Computed values

Formula & System & Theory & Result \\
\hline
reconstructed clean m-HfO$_{2}$(001) surface, subsequently with O exchanged for 2 F (2.8 per nm²) & recoil ejection of HfF from the surface, 21.16 eV recoil along the outward surface normal applied to HfF as a unit, bridging ligands included, 4 Hf-O, 1 Hf-F and 1 F-Hf surface bonds, Hf 1.21 Å beneath the topmost atom, 1.06 nm² supercell, T = 0 K, single MD trajectory, fragment taken as the kicked atoms with any ligands carried along, less any that detached & r2SCAN molecular dynamics & restoring (binding) force on the ejecting fragment at 115.41 fs 2.35 eV/Å; restoring (binding) force on the ejecting fragment at 140.88 fs 2.60 eV/Å; restoring (binding) force on the ejecting fragment at 175.97 fs -1.27 eV/Å; restoring (binding) force on the ejecting fragment at 207.69 fs 0.89 eV/Å; restoring (binding) force on the ejecting fragment at 242.48 fs 1.25 eV/Å \\
O-modified W(110) (4.7 O nm⁻² added to the bare surface) & recoil ejection of WO from the surface, recoil of 16.07 eV along the outward normal given to the entire WO group with the ligands it shares with neighbours, 10 W–W, 1 W–O and 2 O–W bonds to the surface, W 1.15 Å beneath the top atom, cell area 0.85 nm², 0 K, one trajectory, leaving fragment counted as the kicked atoms and ligands that stayed on, excluding any that detached & r2SCAN molecular dynamics & restoring (binding) force on the ejecting fragment at 14.51 fs 5.99 eV/Å; restoring (binding) force on the ejecting fragment at 29.15 fs 3.39 eV/Å; restoring (binding) force on the ejecting fragment at 44.85 fs 4.19 eV/Å; restoring (binding) force on the ejecting fragment at 62.08 fs 4.50 eV/Å; restoring (binding) force on the ejecting fragment at 80.08 fs 2.68 eV/Å; restoring (binding) force on the ejecting fragment at 104.08 fs 3.81 eV/Å \\